Calculated properties

When B4N2PAs (P3m1) (at 12 GPa) is calculated with DFT-PBEsol (remark: without LO-TO splitting), the highest-frequency Γ mode without LO–TO splitting is 1020 cm-1.
When Sr4O3 (P-43m) is calculated with PET-OMat-S+D3(BJ) (machine-learned potential), the κl,avg (300 K) is 11.84 W/mK and the mean phonon thermal conductivity κph at room temperature, excluding phonon-isotope scattering is 11.94 W/mK.
We ran HISS on ordered GaSn0.25Ge0.75Se (Cm) (remark: doubtful: the gap is so narrow that the bands may be inverted) and found that its electron effective mass m* is 0.07 m0.
When MnCr3Al2B4 (Cm) is calculated with PET-OMat-S (machine-learned potential), the Hill shear modulus is 140.2 GPa, the aggregate Young's modulus Y (VRH) is 346.4 GPa, the highest Γ-point phonon frequency of the simulation cell is 894.9 cm-1, the energy of mixing ΔE_mix (reference states: Mn2AlB2 and Cr2AlB2, both in space group Cmmm) is -5.454 meV per atom, the Poisson's ratio νH in the Hill approximation is 0.235 and the vL (polycrystal) is 8.599 km s⁻¹.
When Ca2AlTaO6 (Fm-3m) is calculated with hybrid DFT (HSE06), the enthalpy of formation is -3.17 eV atom⁻¹.
We ran vdW-DF3-opt2 on CsCl-type ruthenium aluminide (-0.75% biaxial strain in the (110) plane) and found that its lowest zone-center optical phonon frequency (negative if imaginary) is 311.1 cm-1.
When ordered Sn0.5Ge0.4Si0.1 (I-4) is calculated with DFT (r2SCAN), the enthalpy of formation is 0.05 eV atom⁻¹.
When lithium niobate-type TiFeO3 is calculated with hybrid DFT (HSE06) (remark: doubtful), the calculated minimum direct band gap is 2.370 eV.
We ran hybrid DFT (HSE06) on AlB2P2As (I-4m2) (+3% biaxial strain in the (100) plane, other dimensions held) and found that its calculated minimum direct band gap is 1.457 eV.
We ran DFT-PBEsol on RuSi (Pnma) (on the lattice of PtSi) and found that its mean distance to the closest neighbouring atom is 2.462 angstrom and its avg. NN distance at the Ru site (10 neighbors) is 2.667 angstrom.
When AlHf4N4 (I4/m) is calculated with DFT-PBEsol (remark: without LO-TO splitting), the highest-frequency Γ mode without LO–TO splitting is 564 cm-1.
We ran OFR2 on HfCoZn (Cmcm) and found that its density of states within about 0.2 eV of the Fermi energy is 0.517 states/eV per atom.
We ran GLLB-SC on CsPbBr3 (R-3c) and found that its calculated minimum direct band gap is 3.452 eV.
We ran DFT (r2SCAN) on Al3BP3N (Pmm2) and found that its mean atomic volume is 15.6 Å3/atom.
We ran mBEEF on Cu2AlBSe4 (I-4) and found that its enthalpy of formation is -0.41 eV atom⁻¹.
We ran DFT-PBEsol on Zn2Si2Sb3As (C2) and found that its calculated band gap Eg is 0.46 eV.